Computed values

[HISS] an O vacancy near the interface of amorphous La2O3 on amorphous SiO2, 0.8 Å into the amorphous La2O3 from interface 2, at a site bonded to 3 La + 1 Si (remark: one site in one model; shallow levels aren't counted; the defect moves or rebonds away from this site; a nearby site is lower; a lower state of another sort isn't counted; a lower structure may be missing): lowest-formation-energy charge state with the Fermi level at the valence band edge of amorphous La2O3 = 2 e, q at EF = E_CBM of amorphous La2O3 = 0.00 e
[RPBE ΔSCF on r²SCAN+rVV10 geometries] bare TiN(100) surface, surface N atom (bonded to 5 Ti, and to C of the adsorbate; 0.1 Å below the adsorbate-free surface's top heavy atom) beside intact adsorbed CF, adsorption density 0.86 nm⁻² (remark: its lab check passed, but had no case like this; at best metastable, as a reacted form is lower): N 1s core-level binding energy relative to EF (calibrated against one experimental peak) = 397.97 eV, N 1s chemical shift referenced to the substrate's own N 1s line = 0.75 eV
[LDA] Sr-doped polar orthorhombic Hf0.5Zr0.5O2 (Pca2₁) with Sr on 3.12% of cation sites and charge-compensating vacancies on 1.56% of O sites, (001)-oriented film at 0% biaxial strain, single Zr16Hf15SrO63 special quasirandom structure, lowest unconstrained polarization-switching path found for 32 formula units (remark: not checked against measurements): ferroelectric switching barrier = 35.1 meV per formula unit
[DD-RSH-CAM] rutile TiO2 in P42/mnm, Ce on Ti's site (remark: this charge state isn't settled): distance between Ce and its nearest neighbor O in the +2 charge state = 2.06 angstrom, off-centre displacement of the Ce atom at charge +2 = 0.57 angstrom
[HSE06 ΔSCF on r²SCAN+rVV10 geometries] α-cristobalite SiO2(101) with 4.9 single silanols per nm², C atom (in a molecule with no bond to the surface; bonded to 3 H and C; one of 4 alike) of intact adsorbed Pd(acac)2, coverage 0.61 per nm² (remark: its lab check passed, but had no case like this): C 1s core ionization energy (relative to the vacuum level of the surface with no adsorbate, calibrated using one experimental peak) = 290.76 eV
[r2SCAN] interstitial-type O defect near the boundary of non-crystalline Al2O3 on non-crystalline SiO2, defect bonded to 1 Al and 1 Si at q = +1 and to 1 Al and 1 Si at q = -2, located in amorphous Al2O3 2.6 Å from interface 1 (remark: one site in one model; the glass itself may hold the carrier; includes a wider rearrangement of the stack; the defect moves or rebonds away from this site; not converged with the cell's size; an unsure charge correction; its depth differs with its charge; the same calculation in HSE06 missed its lab check): thermodynamic transition level ε(-1/-2) relative to the valence band maximum of amorphous Al2O3 = 0.44 eV
[LDA] rs-CaO (16-f.u. supercell, 8 Ca replaced with Sr), one SQS realization, zero-stress geometry, s.g. P1, a ≤ b ≤ c in pseudocubic notation (remark: the same calculation in PBEsol on the r2SCAN+rVV10 structure missed its lab check): electronic dielectric constant along a = 3.89, high-frequency dielectric constant along b = 3.89, electronic (ion-clamped) permittivity along c = 3.89
[r²SCAN with semicore states] amorphous indium-zinc oxide (1:2 In:Zn), O atom (bonded to 2 In and 2 Zn at 2.00 to 2.22 Å) (the lower in coupling of 2 such), pristine, quenched model 7 (remark: such values missed their lab check; a learned potential made the glass): oxygen-17 quadrupolar coupling C_Q = -2.78 MHz
[r2SCAN] amorphous multicomponent oxide with In, Ga and Zn cations in a mole ratio of 2:1:3, O atom (bonded to 1 In, 1 Ga and 1 Zn; 2.92 Å from the defect) at an O vacancy holding one H (charge -1; as H on metal; the missing O was bonded to 2 In and 2 Zn; nearest metals In at 2.2 Å, In at 2.3 Å, Zn at 2.4 Å, Ga at 2.9 Å and Zn at 3.0 Å) (remark: not checked against measurements; a learned potential made the glass; it may ionize in a larger cell; metals trap two of the electrons, and in HSE06 such forms are almost never as stable as charge +1; without the cell's charged background, about 0.2 eV higher per unit of positive charge; with the core hole its sign may differ): initial-state O 1s core-level binding energy shift relative to the O average in the defect-free film = -0.26 eV, initial-state ΔBE(O 1s) vs. the same atom without the defect = 0.07 eV
[LAK on r²SCAN geometries] GaAlAs2 (P-4m2) with a substitutional Te concentration of 3.4×10²⁰/cm³ (1.56% of As lattice sites), atomically ordered alloy, neutral dopants on a regular lattice, r2SCAN cell of the dopant-free crystal, SOC off (remark: the same calculation in HSE06 missed its lab check): calculated doping-induced change in the separation of the host-like conduction and valence band edges = -0.004 eV
[DD-r²SCAN + one-dimensional multiphonon theory with HSE06 coupling] C-type Y2O3, Cu at the Y position, Y site with O coordination number 6 and average bond distance 2.28 Å, supercell moment 1 μB for charge -1, 0 μB for charge -2 (remark: it has rearranged away from the named sites; depends on where the coupling is taken; such values missed their lab check badly, and real capture can be far faster): direct NMP electron capture cross section, 300 K, charge state -1 = 1.8e-17 cm²
[G0W0@ωB97X-D3(BJ)//ωB97X-D3(BJ)] gaseous SiMe2(NCO), name: (isocyanato)dimethylsilicon (remark: not checked against measurements): IE of occupied level 1, numbered from the top with degenerate levels merged = 8.0 eV, IE of occupied level 2, numbered from the top with degenerate levels merged = 10.8 eV, IE of occupied level 3, numbered from the top with degenerate levels merged = 11.5 eV, IE of occupied level 4, numbered from the top with degenerate levels merged = 11.8 eV, IE of occupied level 5, numbered from the top with degenerate levels merged = 12.2 eV, IE of occupied level 6, numbered from the top with degenerate levels merged = 13.6 eV